DFT results

Compound	System	Method	Remark	Result
dissociation of adsorbed AlH₃(N(CH₃)₃) into adsorbed AlH₃ and adsorbed N(CH₃)₃ on Rh(111) with 9.9 F nm⁻² preadsorbed	surface cell area 1.01 nm²	harmonic transition-state theory on optB88-vdW//rev-vdW-DF2	the same calculation in rev-vdW-DF2 missed its lab check on clean surfaces' barriers; an adsorbed state may be short-lived; it may split as it lands; may be too fast, as any rise to the separated fragments isn't counted	log10 k_fwd (s⁻¹) at 200 °C -9.2; log10 k_fwd (s⁻¹) at 300 °C -5.2; log10 k_fwd (s⁻¹) at 400 °C -2.3
N(CH₃)₂* release from Mo((CH₃)₃CN)2(N(CH₃)₂)2* to form Mo((CH₃)₃CN)2(N(CH₃)₂)* on Mo(321) bearing a coadsorbed Al layer of 5.4 atoms per nm²	surface cell area 1.67 nm²	harmonic transition-state theory on r2SCAN+rVV10//rev-vdW-DF2	the same calculation in rev-vdW-DF2 missed its lab check on clean surfaces' barriers; may be too fast, as any rise to the separated fragments isn't counted	log10 k_fwd (s⁻¹) at 200 °C 12.5; log10 k_fwd (s⁻¹) at 300 °C 12.7; log10 k_fwd (s⁻¹) at 400 °C 12.8; log10 of the reactive sticking probability at 300 °C 0.0
transfer of one hydrogen atom from (CH₃)₂NNH₂* to the surface, leaving CH₃N(CH₂)NH₂*, on Ir(111) initially covered with 1.9 Cp rings/nm²	surface cell area 1.61 nm²	harmonic transition-state theory on RPBE//rev-vdW-DF2	the layer has a lower arrangement that the search missed; may be too fast, as any rise to the separated fragments isn't counted	log10 k_fwd (s⁻¹) at 200 °C 4.8; log10 k_fwd (s⁻¹) at 300 °C 6.2; log10 k_fwd (s⁻¹) at 400 °C 7.2
reaction Ru(CH2CHCH2)2(cod)* → Ru(CH2CHCH2)(CH2CHCH)(cod)* + H* on Ru(0001) precovered with 1.9 CH2CHCH2 per nm²	1.59 nm² cell, cod: 1,5-cyclooctadiene	harmonic transition-state theory on RPBE//rev-vdW-DF2	may be too fast, as any rise to the separated fragments isn't counted; the reactant is unbound in this method, so this means little	log10 k_fwd (s⁻¹) at 200 °C 9.5; log10 k_fwd (s⁻¹) at 300 °C 10.1; log10 k_fwd (s⁻¹) at 400 °C 10.5